Computed values

[PET-MAD-S 1.6 (machine-learned potential)] NbTaB2 (P4/mmm), on the lattice of NbTaC2: elastic stiffness constant C44 = 137.5 GPa, isotropic Poisson ratio (VRH) = 0.225, polycrystalline longitudinal elastic wave velocity vl = 6.909 km/s, shear sound speed (polycrystalline) = 4.114 km/s, θD from elastic constants = 606.0 K
[PET-MAD-S 1.6 (machine-learned potential)] Y5Al2N7 (#166): elastic stiffness constant C44 = 121.5 GPa, isotropic Poisson ratio (VRH) = 0.261, polycrystalline longitudinal elastic wave velocity vl = 7.378 km/s, shear sound speed (polycrystalline) = 4.195 km/s, θD from elastic constants = 592.9 K
[MACE-MPA-0+D3(BJ) (machine-learned potential)] HgZnSe2 (#160): elastic stiffness constant C44 = 12.96 GPa, isotropic Poisson ratio (VRH) = 0.369, polycrystalline longitudinal elastic wave velocity vl = 3.297 km/s, shear sound speed (polycrystalline) = 1.504 km/s, θD from elastic constants = 170.3 K
[SevenNet-l3i5 (machine-learned potential)] Co3PtSi4 (#146): elastic stiffness constant C44 = 41.26 GPa
[SevenNet-0 (machine-learned potential)] Ni4In7Sb (#160): elastic stiffness constant C44 = 21.89 GPa, isotropic Poisson ratio (VRH) = 0.381, polycrystalline longitudinal elastic wave velocity vl = 3.589 km/s, shear sound speed (polycrystalline) = 1.574 km/s, θD from elastic constants = 194.8 K
[SevenNet-0 (machine-learned potential)] Cr2Zr2C3Si (#156): elastic stiffness constant C44 = 125.1 GPa, isotropic Poisson ratio (VRH) = 0.329, polycrystalline longitudinal elastic wave velocity vl = 7.388 km/s, shear sound speed (polycrystalline) = 3.733 km/s, θD from elastic constants = 543.0 K
[SevenNet-l3i5+D3(BJ) (machine-learned potential)] AlB5As6 (#187): elastic stiffness constant C44 = 4.48 GPa, isotropic Poisson ratio (VRH) = 0.299
[PET-MAD-S 1.6 (machine-learned potential)] SnHf3Se8 (P-4): elastic stiffness constant C44 = 8.83 GPa
[PET-OMAD-S (machine-learned potential)] Pb5STe4 (#139): elastic stiffness constant C44 = 7.76 GPa
[MACE-MPA-0+D3(BJ) (machine-learned potential)] ScB2AlN4 (#111): elastic stiffness constant C44 = 84.39 GPa, isotropic Poisson ratio (VRH) = 0.338, polycrystalline longitudinal elastic wave velocity vl = 10.01 km/s, shear sound speed (polycrystalline) = 4.952 km/s, θD from elastic constants = 802.7 K
[PET-MAD-S 1.6 (machine-learned potential)] Ga3Al3PSb5 (P3m1): elastic stiffness constant C44 = 28.71 GPa, isotropic Poisson ratio (VRH) = 0.256, empirical Vickers hardness estimate = 4.821 GPa, polycrystalline longitudinal elastic wave velocity vl = 4.570 km/s, shear sound speed (polycrystalline) = 2.618 km/s, θD from elastic constants = 286.4 K
[PET-OMat-S (machine-learned potential)] TiMo3C4 (#156): elastic stiffness constant C44 = 88.82 GPa
[PET-OMAD-S (machine-learned potential)] Al2PAs (P-4m2): elastic stiffness constant C44 = 50.19 GPa, isotropic Poisson ratio (VRH) = 0.284, empirical Vickers hardness estimate = 5.811 GPa, polycrystalline longitudinal elastic wave velocity vl = 6.444 km/s, shear sound speed (polycrystalline) = 3.541 km/s, θD from elastic constants = 421.8 K
[PET-MAD-S 1.6 (machine-learned potential)] WReO6 (P4/mmm): elastic stiffness constant C44 = 67.81 GPa, isotropic Poisson ratio (VRH) = 0.277, polycrystalline longitudinal elastic wave velocity vl = 7.515 km/s, shear sound speed (polycrystalline) = 4.177 km/s, θD from elastic constants = 583.0 K
[SevenNet-l3i5 (machine-learned potential)] Ba2TiNbO6 (#123): elastic stiffness constant C44 = 82.85 GPa, isotropic Poisson ratio (VRH) = 0.269, polycrystalline longitudinal elastic wave velocity vl = 6.615 km/s, shear sound speed (polycrystalline) = 3.718 km/s, θD from elastic constants = 513.8 K
[PET-OMat-S (machine-learned potential)] Fe2CoNi5 (P4/mmm): elastic stiffness constant C44 = 132.5 GPa